First-principles data

When Ti on Zr's site in a stack of orthorhombic Hf0.5Zr0.5O2 between TiN(111) electrodes (2.8 Å from the electrode's outer plane at interface 1, at a site bonded to 6 O, 6.3×10¹³ per cm²) is calculated with DFT (PBEsol) (remark: one site in one model; includes another atom's leaving its site; the oxide holds a little charge at the Fermi level; only its sign was checked against measurements), the change in n-type Schottky barrier height, ΔSBH_n (positive with rising EWF) is 0.04 eV.

We ran HSE06 hybrid DFT on Y replacing Hf in the TiN(001)/m-HfO$_{2}$(010)/TiN(001) MIM stack (2.8 Å from the electrode's outer plane at interface 1, at a site bonded to 7 O, 9.4×10¹³ per cm²) (remark: one site in one model; only its sign was checked against measurements) and found that its change in n-type Schottky barrier height, ΔSBH_n (positive with rising EWF) is 0.28 eV.

We ran LAK on interstitial O in a stack of amorphous ZrO2 between TiN(001) electrodes with 5.2 more O per nm² (2.3 Å inside the electrode from interface 1, 8.6×10¹³ per cm²) (remark: one site in one model; the defect moves or rebonds away from this site; includes a wider rearrangement of the stack; another form of the defect shifts it differently; only its sign was checked against measurements) and found that its change in n-type Schottky barrier height, ΔSBH_n (positive with rising EWF) is -0.09 eV.

We ran DFT (PBEsol) on a W vacancy in a stack of monoclinic HfO2(010) between W(110) electrodes (in the electrode's outer plane at interface 1, at a site bonded to 2 O + 8 W, 9.4×10¹³ per cm²) (remark: one site in one model; only its sign was checked against measurements) and found that its change in n-type Schottky barrier height, ΔSBH_n (positive with rising EWF) is -0.07 eV.